DFT results

Q: What does HSE06 give for C₁₄H₁₄N₈NiO₂ (space group P2₁/c)?
A: The computed least direct gap is 2.89 eV.